Calculated properties

Within r²SCAN with HSE06 band edges, As on P's site in BaSi2P2 (space group P42mc) (in the growth that favours it most) is found to have a formation energy with Fermi level at valence band top (charge 0) of 0.10 eV. S vacancy in CoAsS (space group Pmn21) (in the growth that favours it most) was studied in r²SCAN with HSE06 band edges, where its formation energy with Fermi level in mid gap equals 2.11 eV. The neutral point defect V_As in Hf6C4As (space group Cmcm) (As-rich) was studied in DFT-r2SCAN, where its unrelaxed formation energy equals 3.88 eV. Within r²SCAN with HSE06 band edges, the point defect O_F in CsAu2F7 (cesium gold fluoride) (space group C2/c) (site 4e at 0 0.68 0.25, in the growth that favours it most) (remark: further charges may be stable) is found to have a formation energy with Fermi level at valence band top (charge 0) of 1.36 eV and a formation energy with Fermi level at valence band top (charge -1) of 4.28 eV. Within r²SCAN+rVV10, a randomly substituted solid solution of Cd0.875Mg0.125GeAs2 (space group I-42d) is found to have a mean nearest neighbour distances (Cd–As) of 2.64 Å and a mean nearest neighbour distances (Mg–As) of 2.60 Å. A neutral Si vacancy in RbLaSiS4 (space group Pnma) (Si-rich) was studied in r²SCAN+rVV10, where its change of net moment equals 0.0 μB. The point defect Br_i in ThNBr (space group P4/nmm) was studied in r²SCAN+rVV10 with HSE06 band edges, where its transition level above valence band (+1/0) equals 0.53 eV, its transition level below conduction band (+1/0) equals 3.10 eV, its transition level above valence band (0/-1) equals 0.69 eV and its transition level below conduction band (0/-1) equals 2.94 eV. A (010)-oriented surface of C32H28CaO14PbS4 (space group C2/m) (terminated by 2 H, with C2S beneath) was studied in r²SCAN+rVV10, where its surface energy equals 0.28 J/m2. The point defect N_Te in Ga2Te5 (gallium telluride) (space group I4/m) (site 8h at 0.19 0.33 0) was studied in DFT-HSE06, where its transition level above valence band (0/-1) equals 0.01 eV and its transition level below conduction band (0/-1) equals 1.50 eV. The point defect V_Tm in RbTmO2 (rubidium thulium oxide) (space group R-3m) was studied in r²SCAN with HSE06 band edges, where its zero phonon line (electron capture at charge -2) equals 3.07 eV, its relaxation energy (electron capture at charge -2) equals 1.03 eV, its mean phonon energy (electron capture at charge -2) equals 37 meV, its lower bound on the Huang Rhys factor (electron capture at charge -2) equals 27.7, its classical barrier to nonradiative capture (electron capture at charge -2) equals 1.00 eV and its emission peak if radiative (electron capture at charge -2) equals 2.04 eV. Within r²SCAN+U, BaV2(P2O7)2 (space group P-1) is found to have a nearest neighbours (P–O) of 1.50 Å, a nearest neighbours (V–O) of 1.95 Å and a nearest neighbours (Ba–O) of 2.79 Å. Within DFT-r2SCAN, a (11-20)-oriented surface of hexagonal GaYO3 (space group P6_3cm) (O-terminated, with Ga3O5 beneath) is found to have an outer atoms move out from slab middle (O) of 0.02 Å. The point defect Tb_Li in Li5ReO6 (lithium rhenium oxide) (space group C2/m) (site 4g at 0 0.32 0) was studied in r²SCAN with HSE06 band edges (remark: further charges may be stable; 4f levels left out), where its transition level above valence band (+2/+1) equals 2.49 eV and its transition level below conduction band (+2/+1) equals 1.11 eV. A (110)-oriented surface of Pt4B3 (platinum boride) (space group C2/c) (B-terminated, with Pt and PtB beneath) was studied in DFT-r2SCAN, where its outer atoms move out from slab middle (B) equals -0.41 Å. Within DFT-r2SCAN, a (110)-oriented surface of antiperovskite IrMn3N (space group Pm-3m) (terminated by a half-occupied layer of Mn, with MnIrN beneath) is found to have a work function of 3.83 eV. A (101)-oriented surface of CaCu2O4 (calcium copper oxide) (space group I4_1/a) (terminated by a half-occupied layer of Cu, with Ca beneath, from the bulk band edges) was studied in DFT-r2SCAN, where its ionization energy equals 5.05 eV.